DFT results

Task: estimate the AFQMC on cohesion (with the RPA's size correction) result for ordered Cs$_{0.5}$Rb$_{1.5}$O (P-4m2, No. 115).
Answer: AFQMC atomization energy per atom 2.50 eV atom⁻¹ and fraction of the cohesive energy due to electron correlation 66 %